DFT results

* Ba6PSe2Br3 (C2/m): r2SCAN+rVV10 cell volume per atom 35.8 A^3/atom
* Hf6PtSb2 (P-62m): DFT (r2SCAN) Sb 5p electron count per atom (filled states) 3.6, E_F-referenced center of mass of the occupied Sb 5p partial DOS -4.03 eV